Computed values

Within ωB97M-V//r²SCAN+rVV10, the reaction Al* + 3 F* + 2 Ga(NMe2)3(g) → AlF(NMe2)2(g) + 2 GaF(NMe2)2(g) at the added Al atom (originally bonded to 5 F) on α-AlF3(01-12) with one added AlF3 unit (1.92 nm² cell) (remark: r2SCAN+rVV10 missed its lab check on which materials etch) is found to have an overall reaction energy per atom removed of 3.87 eV.

H interstitial in amorphous In-Ga-Zn-O (In:Ga:Zn = 4:1:1) (mean over samples) was studied in HISS (remark: a learned potential made the glass; not checked against measurements), where its (+1/-1) CTL below the CBM (minimum-energy site for each charge, hydridic H only at -1) equals -0.75 eV.

The reaction In-O + H2O → In-OH + H-O of one molecule with one In-O bond in InGaZnO4 with an amorphous structure (at one 2.1 Å bond picked for a low product, with the attacked In bonded to 5 O, and the leaving O to 2 In and 2 Zn at angles of 101°, 119° and 128° to the bond, in the product) was studied in r²SCAN+rVV10 (remark: a learned potential made the glass; other bonds change too; the molecule falls apart with no barrier; the attacked bond doesn't fully break), where its net Bader charge of the indium atom under attack equals 1.96 e, its AIM charge on the departing oxygen atom equals -1.28 e, its Bader charge q of the O from the incoming molecule equals -1.34 e and its Bader charge on the transferred H atom equals 0.63 e.

The band of the symmetric C-H stretch of CH3 bonded to Si (8 modes per cell) on α-cristobalite SiO2(101) with 4.9 Si-CH3 per nm² (1.6 nm² cell) was studied in DFT-PBEsol (remark: not checked against measurements), where its per-cell infrared absorption intensity for light polarized normal to the surface equals 4.9 km/mol.

Within r²SCAN+rVV10, a freestanding HfO2 membrane with (101) faces and 8 cation layers, derived from the polar oIII polymorph (Pca2_1) (polar axis c, with 3 H2O taken up on each face and 1 × (H⁺ taken off on the positive face and H⁺ added on the negative face) per 36 Å² cell) (remark: not checked against measurements) is found to have a γ_surf (mean of both faces, relative to the crystal and free H2O at 0 K) of -0.08 J m-2, an E_rel w.r.t. monoclinic P21/c bulk and H2O(g) at 0 K of 22.6 meV per cation, a total energy of the corresponding bulk phase relative to the bulk m-phase (P21/c) of 44.8 meV per cation and a ΔE per cell for H2O uptake by the bare film (ΔE < 0 is favorable) of -11.120 eV.

the reaction AlH3(N(CH3)3)* → AlH2(N(CH3)3)* + H* on Al-terminated RuAl(100) precovered with 1.9 tmm per nm² (1.07 nm² cell, tmm: trimethylenemethane) was studied in optB88-vdW//rev-vdW-DF2 (remark: the same calculation in rev-vdW-DF2 missed its lab check on clean surfaces' barriers), where its transition-state energy relative to the adsorbed reactant equals 0.95 eV, its TS energy vs. gas-phase reactant equals -1.21 eV and its ΔE_TS relative to the clean surface (gas-phase reference for both) equals 0.00 eV.

the gas-phase ion-pair formation e⁻ + MnCl2 → MnCl⁺ + Cl⁻ + e⁻ was studied in ωB97M-V//ωB97X-D3(BJ) (remark: not checked against measurements), where its 0 K thermochemical threshold energy equals 8.78 eV.

Within DD-RSH-CAM, substitutional Ge on the Ti site (Ge_{Ti}) in tetragonal lead(II) titanate (remark: this charge state isn't settled) is found to have a closest germanium–oxygen distance, charge state +2 of 1.76 Å, an off-centre displacement of the Ge atom at charge +2 of 0.12 Å, a closest germanium–oxygen distance, charge state 0 of 1.73 Å, an off-centre displacement of the Ge atom at charge 0 of 0.04 Å, a closest germanium–oxygen distance, charge state -2 of 1.82 Å and an off-centre displacement of the Ge atom at charge -2 of 0.22 Å.

Rh (elemental rhodium) (space group Fm-3m) (in biaxial tension in (100), equal strains in the plane, free along its normal) was studied in DFT-r2SCAN (remark: run without spin, though a magnetic state lies lower at the highest stress), where its perpendicular strain ε_⊥ at an in-plane biaxial strain of 0.8% equals -0.7 %, its perpendicular strain ε_⊥ at an in-plane biaxial strain of 2% equals -1.7 %, its perpendicular strain ε_⊥ at an in-plane biaxial strain of 4% equals -3.5 % and its perpendicular strain ε_⊥ at an in-plane biaxial strain of 6% equals -5.3 %.

γ-ZrH (space group P42/mmc) (r2SCAN structure) was studied in r²SCAN + Boltzmann transport with a constant mean free path (remark: not checked against measurements), where its transverse orbital magnetoresistance Δρ/ρ at Bλ = 100 T nm (averaged over three axes) equals 1.1 %, its transverse orbital magnetoresistance Δρ/ρ at Bλ = 1000 T nm (averaged over three axes) equals 38 %, its longitudinal orbital magnetoresistance Δρ/ρ at Bℓ = 100 T nm, averaged over three axes equals 0.20 % and its longitudinal orbital magnetoresistance Δρ/ρ at Bℓ = 1000 T nm, averaged over three axes equals 5.6 %.

Cd on Ni's site in B2 NiAl (space group Pm-3m) was studied in RPBE (remark: not checked against measurements), where its V_rel equals 12.3 Å3, its slope of the defect formation energy versus biaxial strain in the (001) plane (tensile positive) equals -79 meV/% and its strain derivative of the defect formation energy under uniaxial tension along [100] equals -24 meV/%.

Within optB88-vdW//rev-vdW-DF2, an adlayer of tmeda on Si-terminated NiSi2(111) (1.15 nm² cell, tmeda: tetramethylethylenediamine) (remark: not checked against measurements) is found to have a mean adsorption energy (per adsorbate, negative for favorable adsorption) at a surface density of 0.9 nm⁻² of -1.59 eV and a mean adsorption energy (per adsorbate, negative for favorable adsorption) at a surface density of 2.6 nm⁻² of -1.42 eV.